DFT results

| Crystal | Space group | Case | Theory | Conduction band minimum below the vacuum level [eV] |
|---|---|---|---|---|
| PbMgSSe(11-20) surface | #187 | film 5.9 angstroms in thickness | HSE06@PBE | 4.12 |